Computed values

At the PW91 level, Y2AlN3 [C2/m] (remark: doubtful) shows a mean electron mass of 0.26 electron masses. At the GFN1-xTB (tight binding) level, Ga$_{3}$Al$_{2}$P$_{4}$As [Cm, #8] shows a volume of 22.2 Å³ per atom. According to DFT-PBEsol, ordered Mg$_{0.5}$Cd$_{0.5}$Te [P3m1, #156] (remark: without LO-TO splitting) has a top optical phonon of 246 cm⁻¹. At the DFT-PBE level, CaCrCl5 [C2/c] (on the lattice of CaTiCl5) shows a largest spin moment on one atom of 2.844 μB. At the revTPSS level, Mn$_{2}$S$_{3}$ (manganese(III) sulfide) [R$\bar{3}$c, #167] (remark: doubtful: it includes the strain energy of another functional's geometry) shows an energy of formation of -0.59 eV per atom. According to GFN1-xTB (tight binding), NbSi$_{3}$C$_{4}$ [P3m1, #156] has a volume of 11.9 Å³ per atom. According to PET-MAD-S 1.6+D3(BJ) (machine-learned potential), Ga$_{2}$AlP$_{3}$ [P3m1, #156] (P3m1 ordering, 33% unlike pairs) has a volume of 20.1 Å³ per atom. According to DFT-PBEsol, SrSnS$_{2}$ [P2$_{1}$/c, #14] (at the lattice parameters of BaSnS$_{2}$) has a mean electronic relative permittivity of 8.068 and a long-wavelength refractive index (mean over directions) of 2.840. According to r2SCAN+rVV10, WSTe [R3m] (+1% biaxial strain in the (0001) plane, other dimensions held) has a calculated band gap of 0.75 eV. According to PET-OMAD-S (machine-learned potential), a sheet of Sr2CuO2I2 (+1% biaxial strain in its plane) has an energy relative to the unstrained cell of 1.875 meV/atom and a mean in-plane stress, positive in tension of 1.302 N/m. At the DFT (LDA) level, Ta$_{2}$O$_{5}$ (tantalum pentoxide) [C2/m, #12] (biaxial ε$_{∥}$ = -0.5%, (001) plane) shows a lattice constant a of 7.039 Å, a lattice constant b of 7.508 Å, a lattice constant c of 3.791 Å, a density of 8.022 g/cm³, a mean distance to the nearest neighbour of 1.908 Å and a shortest distance from Ta to its first shell of neighbours of 1.887 Å. Experiment gives unstrained Ta2O5 (phase not stated) a density of 8.2 g/cm³ (printed as specific gravity). At the PET-MAD-S 1.6 (machine-learned potential) level, La$_{2}$HfN$_{2}$S$_{2}$ [P$\bar{6}$m2, #187] shows an elastic constant C11 of 181.3 GPa, an elastic constant C12 of 99.20 GPa, an elastic constant C13 of 38.86 GPa, an elastic constant C33 of 280.6 GPa and an elastic constant C44 of -30.99 GPa.